We ran DFT-r2SCAN on RbK2PtO4 (space group I-4m2) and found that its O NQCC (absolute value) is 5.51 MHz and its highest pure quadrupole resonance frequency of oxygen is 1.65 MHz.
When Y7Te (space group Cmcm) is calculated with DFT-r2SCAN, the average volume per atom is 31.8 Å^3/atom.